## a free-standing (112) film of 8 cation layers cut from tetragonal (P42/nmc) ZrO2, indexed on a 3.6 × 3.6 × 5.2 Å cell, with 3 NH3 taken up on each face per 37 Å² cell
r2SCAN+rVV10 results
remark: not checked against measurements; the bare film is only metastable; it may have no barrier to the lower form; some molecules are loosely bound and turn easily; sensitive to the arrangement of H; only metastable
change in ionisation energy from the bare film (from the bulk band edge, mean of both faces): -1.58 eV

## Pca2_1 Hf0.5Zr0.5O2 (011) slab in vacuum (12 cation layers), polar axis: c, ordering: alternate Hf and Zr planes, cell area: 37 Å², adsorbed per face: 3 H2O/cell, positive-to-negative face transfer: 1 H⁺/cell
r2SCAN+rVV10 results
remark: not checked against measurements; the bare film is only metastable; some molecules are loosely bound and turn easily; sensitive to the arrangement of H
change in ionisation energy from the bare film (from the bulk band edge, mean of both faces): -0.18 eV